compound; space group; case; functional; remark; result
α-Al2O3; R-3c; F on O's site next to Mg on Al's site, charge +1, spin 1/2, about C1 symmetry, nucleus: Mg with 1 F at 1.93 Å and 5 O at 1.93 to 2.22 Å, part of the defect, 2.22 Å from the atom with the most spin; PBEsol on HSE06 geometries; HSE06, which gave the structure, may spread the hole too far; "magnesium-25 quadrupole coupling constant eQV_zz/h 14.1 MHz; atomic spin population (Voronoi partitioning) 0.004 electrons"
B1 magnesium oxide; -; vacancy–Na defect pair (V_O–Na_Mg), charge 0, spin 1/2, about C4v symmetry, nucleus: Mg with 5 O at 2.03 to 2.09 Å, with the most spin; DD-PBE0 on HSE06 geometries; -; "magnesium-25 quadrupole coupling constant eQV_zz/h 5.18 MHz; atomic spin population (Voronoi partitioning) 0.158 electrons"
h-boron nitride; P6_3/mmc; H–Mg defect pair (H_i–Mg_B), at the measured lattice, charge +1, spin 1/2, about C1 symmetry, nucleus: Mg with 4 N at 1.96 to 2.12 Å and 1 H at 2.12 Å, part of the defect, 2.0 Å from the atom with the most spin; HSE06; -; "magnesium-25 quadrupole coupling constant eQV_zz/h -12.0 MHz; η_Q 0.49; atomic spin population (Voronoi partitioning) 0.000 electrons; integrated s spin density inside the atomic PAW sphere -0.003 electrons; integrated d spin density inside the atomic PAW sphere 0.003 electrons"